Compound, Symmetry, System, Theory, Remark, Surface energy γ [J/m2], measured
hexagonal ordered Zr0.5Ti0.5Ge (11-20), "P-6m2, #187", 5.9 Å thick film, PBEsol, doubtful: it includes the strain energy of another functional's geometry, 1.90, -
beta-V2Mn2O7 (110), -, 15.3 Å thick film, r2SCAN, doubtful: it includes the strain energy of another functional's geometry, 0.66, -
ZnSnSb2, I-42d, "(110) surface, 4.4 Å film", AM05, -, 0.44, -
tetragonal Al2CoCu (110), "P4/mmm, #123", 8.0 Å thick film, RPBE, doubtful: it includes the strain energy of another functional's geometry, 1.28, -
B2 FeCo (110), -, 6.0 Å thick film, PBE, -, 2.31, -
rhombohedral GaTlPAs (11-20), "R3m, #160", 6.2 Å thick film, PBE+D3(BJ), doubtful: it includes the strain energy of another functional's geometry, 0.71, -
cubic HfTe2 (001), "Fd-3m, #227", 11.3 Å thick film, r2SCAN, -, 0.40, -
tetragonal ordered AlAs0.8Sb0.2 (100), "I-4m2, #119", 4.1 Å thick film, PBEsol, -, 0.63, -
hexagonal Laves phase Cr2Ta (10-10), -, 8.4 Å thick film, PBEsol, doubtful, 3.52, -
orthorhombic ordered Zr0.5Ti0.5N (010), "Pmmn, #59", 8.8 Å thick film, PBEsol, -, 1.52, -
fcc Cu (110), -, 5.0 Å thick film, PBE, -, 1.95, "Cu (fcc, Fm-3m): mean surface energy 1.75 J/m²"
hexagonal CdSc3 (0001), "P6_3/mmc, #194", 15.6 Å thick film, PBEsol, doubtful: it includes the strain energy of another functional's geometry, 1.31, -
ferroelectric orthorhombic ZrO2 (100), -, 10.6 Å thick film, rigid-ion Morse (force field), -, 2.06, "ZrO2 (amorphous): mean surface energy 0.5 J/m² (surface in air, drop solution calorimetry)"
monoclinic Ti5WC6 (100), "C2/m, #12", 6.4 Å thick film, r2SCAN, -, 1.79, -
orthorhombic Ni3Sb (100), -, 4.3 Å thick film, PBE, -, 1.13, -
trigonal Al3Ga3As2PSb3 (10-10), "P31m, #157", 12.5 Å thick film, PBE+D3, doubtful: it includes the strain energy of another functional's geometry, 0.60, -
cubic CdTe (110), -, 6.9 Å thick film, PET-MAD-S 1.6 (machine-learned potential), -, 0.32, -
FeSe, P63/mmc, "(10-10) surface, 12.9 Å film", PBEsol, -, 0.81, -
Ge2BiSbTe5, Cm, "(010) surface, 6.1 Å film", PET-MAD-S 1.6 (machine-learned potential), -, 0.09, -
CrB-type CaSi (001), -, 3.9 Å thick film, r2SCAN, doubtful: it includes the strain energy of another functional's geometry, 0.91, -
trigonal CSi3 (11-20), "P3m1, #156", 5.1 Å thick film, MACE-MPA-0 (machine-learned potential), -, 1.11, -
trigonal Ge2SiC (11-20), "P3m1, #156", 8.8 Å thick film, PBEsol, -, 0.71, -
PbFCl-type SrFBr (100), -, 4.2 Å thick film, PBEsol, -, 0.25, -
monoclinic Ni3Te2 (010), "P2_1/m, #11", 3.7 Å thick film, PBE, doubtful: it includes the strain energy of another functional's geometry, 0.79, -